HfZr5Co6 intermetallic [Immm, No. 71] by r²SCAN → magnetic moment on the hafnium atom -0.21 Bohr magnetons
Ra2SrRuO6 [Fm-3m] by r²SCAN → per-atom electron population of the occupied Ru(4d) states 5.4, barycentre of the filled part of the Ru 4d band referenced to the Fermi energy -4.77 eV, per-atom electron population of the occupied O(2p) states 5.1, barycentre of the filled part of the O 2p band referenced to the Fermi energy -2.42 eV